Simulation summary

formula & method & molar reaction entropy ΔrS at T = 298 K and p = 1 bar [J/(mol K)] & zero-point vibrational energy contribution to the heat of reaction [kJ/mol] \\
\hline
reaction of SiCl(CH3)3 with CH3OH to form Si(CH3)3(OCH3) and HCl in the gas phase & ωB97X-D3(BJ) & -9.1 & -10.2 \\
gas-phase protolytic ligand exchange between TiCl4 and (CH3)3CNH2 forming Ti((CH3)3CNH)Cl3 and HCl & ωB97X-D3(BJ) & -8.1 & -13.6 \\